DFT results

| formula | symmetry | case | theory | remark | near-Fermi-level density of states (DOS, window half-width ≈ 0.2 eV) [states/eV per atom] |
|---|---|---|---|---|---|
| CaTaNb2O6 | #8 | on the lattice of BaTaNb2O6 | PBE | doubtful: a control may not isolate what it is meant to, or may not be quite as described | 0.303 |